{"compound": "R3m InSe(0001)/F-43m InP(111)B junction", "method": "r2SCAN+rVV10 with HSE06 band edges", "valence offset (film less substrate) [eV]": -0.904, "conduction offset (film less substrate) [eV]": -1.16}
{"compound": "Imma NiFe2O4(011) [spinel (111)]/P63/mmc MoSe2(0001) junction", "method": "r2SCAN+rVV10 with HSE06 band edges", "valence offset (film less substrate) [eV]": -1.51, "conduction offset (film less substrate) [eV]": -0.399}
{"compound": "P63mc AlN(10-10)/P4/nmm BaHBr(001) junction", "method": "r2SCAN+rVV10 with HSE06 band edges", "valence offset (film less substrate) [eV]": 0.0538, "conduction offset (film less substrate) [eV]": 1.62}
{"compound": "R-3m Sr2NI(10-14)/Fm-3m Mg2Ge(111) junction", "method": "r2SCAN+rVV10 with HSE06 band edges", "valence offset (film less substrate) [eV]": -1.59, "conduction offset (film less substrate) [eV]": 0.787}
{"compound": "R-3 CaSnO3(01-12)/6H SiC(0001)B junction", "method": "r2SCAN+rVV10 with HSE06 band edges", "valence offset (film less substrate) [eV]": -1.93, "conduction offset (film less substrate) [eV]": -0.0382}
{"compound": "Pnma Cs2S(101) on R-3m Bi2Se3(0001)", "method": "r2SCAN+rVV10 with HSE06 band edges", "valence offset (film less substrate) [eV]": 0.770, "conduction offset (film less substrate) [eV]": 3.77}
{"compound": "Ia-3d Gd3Ga5O12(110) on F-43m InAs(110)", "method": "r2SCAN+rVV10 with HSE06 band edges", "remark": "4f levels left out", "valence offset (film less substrate) [eV]": -2.30, "conduction offset (film less substrate) [eV]": 2.61}
{"compound": "P4/nmm BiOCl(001)/P63/mmc MoSe2(0001) junction", "method": "r2SCAN+rVV10 with HSE06 band edges", "valence offset (film less substrate) [eV]": -2.89, "conduction offset (film less substrate) [eV]": -0.924}
{"compound": "Pnma SrIn2O4(001)/F-43m BP(100) junction", "method": "r2SCAN+rVV10 with HSE06 band edges", "valence offset (film less substrate) [eV]": -3.37, "conduction offset (film less substrate) [eV]": -1.83}
{"compound": "C2/c ZrMo2O8(001)/Fd-3m Ge(110) junction", "method": "r2SCAN+rVV10 with HSE06 band edges", "valence offset (film less substrate) [eV]": -3.75, "conduction offset (film less substrate) [eV]": -0.0893}
{"compound": "R-3m YOF(0001)/P63/mmc WS2(0001) junction", "method": "r2SCAN+rVV10 with HSE06 band edges", "valence offset (film less substrate) [eV]": -2.23, "conduction offset (film less substrate) [eV]": 2.93}
{"compound": "Pnma Sr3SiO(010) on F-43m SiC(100)", "method": "r2SCAN+rVV10 with HSE06 band edges", "valence offset (film less substrate) [eV]": 1.47, "conduction offset (film less substrate) [eV]": -0.0754}
{"compound": "R-3m SrNiF6(11-20)/Fm-3m KBr(100) junction, coincidence cell 2", "method": "r2SCAN+rVV10 with HSE06 band edges", "valence offset (film less substrate) [eV]": -2.77, "conduction offset (film less substrate) [eV]": -4.45}
{"compound": "P21/m TiS3(10-1) on P63/mmc MoTe2(0001)", "method": "r2SCAN+rVV10 with HSE06 band edges", "valence offset (film less substrate) [eV]": -0.394, "conduction offset (film less substrate) [eV]": -0.516}
{"compound": "P63/mmc InGaO3(11-20)/Pnma CaZrO3(010) junction", "method": "r2SCAN+rVV10 with HSE06 band edges", "valence offset (film less substrate) [eV]": 0.523, "conduction offset (film less substrate) [eV]": -1.81}
{"compound": "P-3m1 MgCl2(0001) on R-3m GeSb2Te4(0001), fit 2", "method": "r2SCAN+rVV10 with HSE06 band edges", "valence offset (film less substrate) [eV]": -4.39, "conduction offset (film less substrate) [eV]": 2.38}